Calculated properties

| Crystal | Space group | System | Method | Remark | Result |
|---|---|---|---|---|---|
| alpha-lanthanum metaborate | - | mobile holes (h⁺) | r2SCAN + spin-orbit coupling | - | Seebeck coefficient at 900 K (doping 1e+18 per cm³) 810 μV/K; Seebeck coefficient at 900 K (doping 1e+19 per cm³) 611 μV/K; Seebeck coefficient at 900 K (doping 1e+20 per cm³) 412 μV/K; Seebeck coefficient at 900 K (doping 1e+21 per cm³) 212 μV/K |
| LaIr₄B₄ | #86 | n-type carriers | r2SCAN + spin-orbit coupling | The undoped crystal's own electrons and holes change the coefficient by 10 μV/K or more up to 10²¹ per cm³ at 300 K, up to 10²¹ at 600 K and up to 10²¹ at 900 K, and the second set's often at heavier doping and lower temperature too. Those values, of which some even have their sign reversed, hang on the overlap, and on giving electrons and holes the same relaxation time. r2SCAN can close a real gap. HSE06 gives these bands no gap | Seebeck coefficient at 900 K (doping 1e+18 per cm³) 13 μV/K; Seebeck coefficient at 900 K (doping 1e+19 per cm³) 13 μV/K; Seebeck coefficient at 900 K (doping 1e+20 per cm³) 13 μV/K; Seebeck coefficient at 900 K (doping 1e+21 per cm³) 12 μV/K |
| Dy3AlC | Pm-3m | electrons | r2SCAN + spin-orbit coupling | The undoped crystal's own electrons and holes change the coefficient by 10 μV/K or more up to 10²⁰ per cm³ at 300 K, up to 10²⁰ at 600 K and up to 10²¹ at 900 K, and the second set's often at heavier doping and lower temperature too. Those values hang on the overlap, and on giving electrons and holes the same relaxation time. r2SCAN can close a real gap. In the DFT code and without spin-orbit coupling, HSE06 gives these bands no gap | Seebeck coefficient at 900 K (doping 1e+18 per cm³) -18 μV/K; Seebeck coefficient at 900 K (doping 1e+19 per cm³) -19 μV/K; Seebeck coefficient at 900 K (doping 1e+20 per cm³) -32 μV/K; Seebeck coefficient at 900 K (doping 1e+21 per cm³) -86 μV/K |
| cubic SrF2 | Fm-3m | holes | r2SCAN + spin-orbit coupling | - | Seebeck coefficient at 900 K (doping 1e+18 per cm³) 978 μV/K; Seebeck coefficient at 900 K (doping 1e+19 per cm³) 780 μV/K; Seebeck coefficient at 900 K (doping 1e+20 per cm³) 582 μV/K; Seebeck coefficient at 900 K (doping 1e+21 per cm³) 384 μV/K |
| strontium stannate | #74 | mobile holes (h⁺) | r2SCAN + spin-orbit coupling | - | Seebeck coefficient at 900 K (doping 1e+18 per cm³) 820 μV/K; Seebeck coefficient at 900 K (doping 1e+19 per cm³) 621 μV/K; Seebeck coefficient at 900 K (doping 1e+20 per cm³) 423 μV/K; Seebeck coefficient at 900 K (doping 1e+21 per cm³) 226 μV/K |
| Ba₃SeS₂ | #164 | n-type carriers | HSE06 + spin-orbit coupling | - | Seebeck coefficient at 900 K (doping 1e+18 per cm³) -642 μV/K; Seebeck coefficient at 900 K (doping 1e+19 per cm³) -444 μV/K; Seebeck coefficient at 900 K (doping 1e+20 per cm³) -250 μV/K; Seebeck coefficient at 900 K (doping 1e+21 per cm³) -89 μV/K |
| Cu₂CdSnSe₂S₂ | #42 | n-type carriers | r2SCAN + spin-orbit coupling | The undoped crystal's own electrons and holes change the coefficient by 10 μV/K or more up to 10¹⁸ per cm³ at 600 K and up to 10¹⁹ at 900 K, and the second set's often at heavier doping and lower temperature too. Those values hang on the gap, and on giving electrons and holes the same relaxation time. r2SCAN usually makes a gap too narrow. HSE06 gives these bands a gap of 0.82 eV | Seebeck coefficient at 900 K (doping 1e+18 per cm³) -87 μV/K; Seebeck coefficient at 900 K (doping 1e+19 per cm³) -115 μV/K; Seebeck coefficient at 900 K (doping 1e+20 per cm³) -99 μV/K |
| beryllium sulphide | #186 | n-type carriers | r2SCAN + spin-orbit coupling | - | Seebeck coefficient at 900 K (doping 1e+18 per cm³) -625 μV/K; Seebeck coefficient at 900 K (doping 1e+19 per cm³) -427 μV/K; Seebeck coefficient at 900 K (doping 1e+20 per cm³) -232 μV/K; Seebeck coefficient at 900 K (doping 1e+21 per cm³) -77 μV/K |
| K2SO4 | Pnma | electrons | HSE06 + spin-orbit coupling | - | Seebeck coefficient at 900 K (doping 1e+18 per cm³) -550 μV/K; Seebeck coefficient at 900 K (doping 1e+19 per cm³) -354 μV/K; Seebeck coefficient at 900 K (doping 1e+20 per cm³) -169 μV/K |
| CaZn₂F₆ | #162 | n-type carriers | r2SCAN + spin-orbit coupling | - | Seebeck coefficient at 900 K (doping 1e+18 per cm³) -559 μV/K; Seebeck coefficient at 900 K (doping 1e+19 per cm³) -362 μV/K; Seebeck coefficient at 900 K (doping 1e+20 per cm³) -176 μV/K |
| ordered In₁.₅Al₀.₅O₃ | #148 | n-type carriers | HSE06 + spin-orbit coupling | - | Seebeck coefficient at 900 K (doping 1e+18 per cm³) -464 μV/K; Seebeck coefficient at 900 K (doping 1e+19 per cm³) -270 μV/K; Seebeck coefficient at 900 K (doping 1e+20 per cm³) -105 μV/K |
| CaMg₂Sb₂ | #164 | n-type carriers | HSE06 + spin-orbit coupling | - | Seebeck coefficient at 900 K (doping 1e+18 per cm³) -639 μV/K; Seebeck coefficient at 900 K (doping 1e+19 per cm³) -444 μV/K; Seebeck coefficient at 900 K (doping 1e+20 per cm³) -252 μV/K; Seebeck coefficient at 900 K (doping 1e+21 per cm³) -90 μV/K |
| SrGe₆N₈ | #44 | n-type carriers | r2SCAN + spin-orbit coupling | - | Seebeck coefficient at 900 K (doping 1e+18 per cm³) -719 μV/K; Seebeck coefficient at 900 K (doping 1e+19 per cm³) -521 μV/K; Seebeck coefficient at 900 K (doping 1e+20 per cm³) -324 μV/K; Seebeck coefficient at 900 K (doping 1e+21 per cm³) -138 μV/K |
| BaCa2BiAs | P4mm | holes | HSE06 + spin-orbit coupling | - | Seebeck coefficient at 900 K (doping 1e+18 per cm³) 683 μV/K; Seebeck coefficient at 900 K (doping 1e+19 per cm³) 486 μV/K; Seebeck coefficient at 900 K (doping 1e+20 per cm³) 292 μV/K; Seebeck coefficient at 900 K (doping 1e+21 per cm³) 118 μV/K |
| CaAgP | #189 | mobile holes (h⁺) | HSE06 + spin-orbit coupling | - | Seebeck coefficient at 900 K (doping 1e+18 per cm³) 34 μV/K; Seebeck coefficient at 900 K (doping 1e+19 per cm³) 200 μV/K; Seebeck coefficient at 900 K (doping 1e+20 per cm³) 101 μV/K |
| C₁₂H₂₄CaCl₂N₆O₇ | #5 | mobile holes (h⁺) | HSE06 + spin-orbit coupling | - | Seebeck coefficient at 900 K (doping 1e+18 per cm³) 762 μV/K; Seebeck coefficient at 900 K (doping 1e+19 per cm³) 563 μV/K; Seebeck coefficient at 900 K (doping 1e+20 per cm³) 364 μV/K; Seebeck coefficient at 900 K (doping 1e+21 per cm³) 156 μV/K |
| Cs₂Hg₃Ge₂S₈ | #2 | n-type carriers | HSE06 + spin-orbit coupling | - | Seebeck coefficient at 900 K (doping 1e+18 per cm³) -533 μV/K; Seebeck coefficient at 900 K (doping 1e+19 per cm³) -338 μV/K; Seebeck coefficient at 900 K (doping 1e+20 per cm³) -171 μV/K; Seebeck coefficient at 900 K (doping 1e+21 per cm³) -72 μV/K |
| Cu₂HgSiSe₂S₂ | #5 | n-type carriers | HSE06 + spin-orbit coupling | - | Seebeck coefficient at 900 K (doping 1e+18 per cm³) -427 μV/K; Seebeck coefficient at 900 K (doping 1e+19 per cm³) -240 μV/K; Seebeck coefficient at 900 K (doping 1e+20 per cm³) -120 μV/K |
| C₆H₃Li₂N₃O₇ | #4 | mobile holes (h⁺) | HSE06 + spin-orbit coupling | The holes are so heavy that they may hop rather than move in bands, which the calculation assumes | Seebeck coefficient at 900 K (doping 1e+18 per cm³) 784 μV/K; Seebeck coefficient at 900 K (doping 1e+19 per cm³) 586 μV/K; Seebeck coefficient at 900 K (doping 1e+20 per cm³) 387 μV/K; Seebeck coefficient at 900 K (doping 1e+21 per cm³) 184 μV/K |
| TlAgI₂ | #140 | mobile holes (h⁺) | HSE06 + spin-orbit coupling | - | Seebeck coefficient at 900 K (doping 1e+18 per cm³) 638 μV/K; Seebeck coefficient at 900 K (doping 1e+19 per cm³) 441 μV/K; Seebeck coefficient at 900 K (doping 1e+20 per cm³) 260 μV/K; Seebeck coefficient at 900 K (doping 1e+21 per cm³) 132 μV/K |
| KZnB3O6 | P-1 | electrons | r2SCAN + spin-orbit coupling | - | Seebeck coefficient at 900 K (doping 1e+18 per cm³) -570 μV/K; Seebeck coefficient at 900 K (doping 1e+19 per cm³) -372 μV/K; Seebeck coefficient at 900 K (doping 1e+20 per cm³) -185 μV/K |
| Cu₂SiS₃ | #36 | n-type carriers | r2SCAN + spin-orbit coupling | - | Seebeck coefficient at 900 K (doping 1e+18 per cm³) -703 μV/K; Seebeck coefficient at 900 K (doping 1e+19 per cm³) -506 μV/K; Seebeck coefficient at 900 K (doping 1e+20 per cm³) -310 μV/K; Seebeck coefficient at 900 K (doping 1e+21 per cm³) -134 μV/K |
| calcium acetylide-III | #12 | n-type carriers | HSE06 + spin-orbit coupling | - | Seebeck coefficient at 900 K (doping 1e+18 per cm³) -628 μV/K; Seebeck coefficient at 900 K (doping 1e+19 per cm³) -431 μV/K; Seebeck coefficient at 900 K (doping 1e+20 per cm³) -238 μV/K; Seebeck coefficient at 900 K (doping 1e+21 per cm³) -84 μV/K |
| rock-salt thulium bismuthide | - | n-type carriers | HSE06 | - | Seebeck coefficient at 900 K (doping 1e+18 per cm³) -15 μV/K; Seebeck coefficient at 900 K (doping 1e+19 per cm³) -15 μV/K; Seebeck coefficient at 900 K (doping 1e+20 per cm³) -17 μV/K; Seebeck coefficient at 900 K (doping 1e+21 per cm³) -26 μV/K |